single Mo adatom on the W_0.75Cr_0.25 top layer of W(110); r2SCAN+rVV10 (remark: not checked against measurements; the slab's magnetism may be an artefact; the added element's arrangement is assumed); hopping diffusion barrier in the easiest direction 1.180 eV
single Cu adatom on the Ta_0.75Ga_0.25 top layer of Ta(110); RPBE (remark: not checked against measurements; the added element's arrangement is assumed); hopping diffusion barrier in the easiest direction 0.417 eV; barrier for exchange with a surface atom 0.737 eV
a single Ru adatom on Cu(100) with Al in a quarter of its top layer; r2SCAN+rVV10 (remark: not checked against measurements; the added element's arrangement is assumed); hopping diffusion barrier in the easiest direction 0.847 eV; barrier for exchange with a surface atom 0.956 eV
Cu/Ir(110) (single adatom); RPBE (remark: the same calculation in r2SCAN+rVV10 missed its lab check on barriers); hopping diffusion barrier in the easiest direction 0.547 eV; hopping diffusion barrier in the second easiest direction 0.971 eV; barrier for exchange with a surface atom 1.229 eV